DFT results

When hexagonal palladium sulfide (PdS) in P6<sub>3</sub>/mmc, #194 is calculated with DFT (PBEsol) (remark: doubtful: it includes the strain energy of another functional's geometry), the energy relative to the P42/m structure is 177.7 meV/atom.
When PdSe in P63/mmc is calculated with r2SCAN meta-GGA (remark: doubtful: it includes the strain energy of another functional's geometry), the energy relative to the P42/m structure is 94.13 meV/atom.